DFT results

According to DFT-PBE, the (11-20) face of trigonal ordered Sc0.5Ga0.5N in P3m1, trigonal (8.5 Å film) has an E_vac − E_VBM of 4.34 eV.
At the PBE0@PBE level, the (110) surface of chalcopyrite AgGaS2 in I-42d (4.1 Å film) shows an E_vac − E_VBM of 7.53 eV.
At the r²SCAN+SOC level, a (100) film of ThAgPO (about 8 Å thick (on the ordered crystal's own axes)) shows an E_vac − E_VBM of 3.26 eV.
According to DFT (LDA), the (100) surface of Al2O3 in Pbcn (7.1 Å film) has an E_vac − E_VBM of 6.39 eV.
According to PBEsol+D3(BJ), the (11-20) face of trigonal ordered CdS0.5Se0.5 in P3m1, trigonal (8.6 Å film) has an E_vac − E_VBM of 6.01 eV.
At the DFT-PBE level, the (0001) face of rhombohedral rhodium sesquisulfide (Rh2S3) in R-3c, rhombohedral (7.9 Å film) shows an E_vac − E_VBM of 5.11 eV.
At the DFT-PBEsol level, the (100) face of orthorhombic InGa2As3 in Imm2, orthorhombic (8.1 Å film) shows an E_vac − E_VBM of 4.93 eV.
According to DFT-PBE, the (100) face of monoclinic LiAg3Cl4 in C2/m, monoclinic (6.4 Å film) has an E_vac − E_VBM of 5.88 eV.
According to DFT (LDA), a sheet of Bi2Te3 in R-3m (2 layers) has an E_vac − E_VBM of 5.19 eV. Experimentally, Bi2Te3 (R-3m) has an ionisation energy of 5.3 eV (photoemission threshold).
According to optB88-vdW, the (11-20) face of trigonal ordered In0.5Ga0.5As in P3m1, trigonal (4.2 Å film) has an E_vac − E_VBM of 5.45 eV.
According to DFT-r2SCAN, the (010) face of lautite (CuAsS) (5.7 Å film) has an E_vac − E_VBM of 5.11 eV.
According to DFT-PBEsol, the (110) face of cubic aluminum nitride (AlN) in F-43m, cubic (10.8 Å film) has an E_vac − E_VBM of 5.65 eV. Experiment gives AlN (P63mc) an ionisation energy of 9.5 eV (air-exposed epitaxial film, unchanged after sputter and anneal, synchrotron ARUPS).
According to DFT-PBEsol, the (010) face of monoclinic PtGeO3 in Cc, monoclinic (5.9 Å film) has an E_vac − E_VBM of 5.98 eV.
At the DFT-HSE06 level, the (11-20) face of CuPt-ordered InP0.5As0.5 (8.5 Å film) shows an E_vac − E_VBM of 5.44 eV.
According to HSE06@PBE, the (11-20) face of trigonal Na2PtC2 in P-3m1, trigonal (9.1 Å film) has an E_vac − E_VBM of 4.09 eV.
According to HSEsol, the (010) face of monoclinic Cd2Hg3Se2Te3 in Cm, monoclinic (4.6 Å film) has an E_vac − E_VBM of 5.83 eV.